Calculated properties

formula & theory & result \\
\hline
Pd Σ11(113) GB with B solute & GGA-PBE & excess energy per unit grain boundary area 0.120 J m-2; E$_{seg}$ -0.463 eV per solute; segregation energy of the least strongly bound solute atom -0.463 eV; grain boundary expansion 0.260 Å \\
Σ5(310) rhodium grain boundary containing two B impurity atoms & VASP (PBEsol) & excess energy per unit grain boundary area -0.288 J m-2; separation work 5.11 J m-2; grain boundary expansion 0.695 Å \\
Ag Σ5(310) with B and Y & GGA-PBE & excess energy per unit grain boundary area -0.479 J m-2; separation work 1.72 J m-2; segregation energy of the least strongly bound solute atom -0.512 eV; grain boundary expansion 1.23 Å \\
Al Σ11(113) with B & GGA-PBE & excess energy per unit grain boundary area -0.042 J m-2; separation work 1.89 J m-2; segregation energy of the least strongly bound solute atom -0.567 eV; grain boundary expansion 0.320 Å \\
(Be, Zr)-codoped Ru (10$\bar{1}$2) twin grain boundary & our DFT code (PBE) & excess energy per unit grain boundary area -0.293 J m-2; separation work 5.13 J m-2; GB embrittlement potency 0.380 eV per solute \\
Σ3(112) GB in Nb with co-segregated B and C & GGA-PBE & excess energy per unit grain boundary area -0.416 J m-2; E$_{seg}$ -0.516 eV per solute; GB embrittlement potency 0.008 eV per solute; segregation energy of the least strongly bound solute atom -0.536 eV \\
V Σ5(210) with Zr & our DFT code (PBE) & excess energy per unit grain boundary area 0.526 J m-2; E$_{seg}$ -0.815 eV per solute; GB embrittlement potency 0.404 eV per solute; segregation energy of the least strongly bound solute atom -0.815 eV \\
Pd Σ11(113) GB with N solute & GGA-PBE & excess energy per unit grain boundary area 0.132 J m-2; E$_{seg}$ -0.433 eV per solute; segregation energy of the least strongly bound solute atom -0.433 eV; grain boundary expansion 0.301 Å \\
Σ7(21$\bar{3}$0) GB in Ti with co-segregated Ca and Cl & GGA-PBE & excess energy per unit grain boundary area -0.382 J m-2; E$_{seg}$ -1.15 eV per solute; segregation energy of the least strongly bound solute atom -1.03 eV \\
Pt Σ5(310) with Y & our DFT code (PBE) & excess energy per unit grain boundary area -0.430 J m-2; E$_{seg}$ -2.04 eV per solute; GB embrittlement potency -1.43 eV per solute; segregation energy of the least strongly bound solute atom -2.04 eV \\
B-segregated Σ5(310) GB in Ir & VASP (PBEsol) & excess energy per unit grain boundary area 0.545 J m-2; segregation energy of the least strongly bound solute atom -1.90 eV; grain boundary expansion 0.558 Å \\
Au Σ11(113) GB with B solute & GGA-PBE & excess energy per unit grain boundary area 0.008 J m-2; separation work 1.48 J m-2; segregation energy of the least strongly bound solute atom -0.316 eV; grain boundary expansion 0.316 Å \\